Computed values

Within DFT-r2SCAN, Ba₂Ag₂Al [#15] is found to have a maximum ρλ over the transport axes of 35.4 ×10⁻¹⁶ Ω m².

Within r2SCAN+rVV10, C₁₃H₂₀O₇ [#4] is found to have a mean C Bader volume of 7.7 Å3, a mean H Bader volume of 6.3 Å3 and a mean O Bader volume of 14.5 Å3.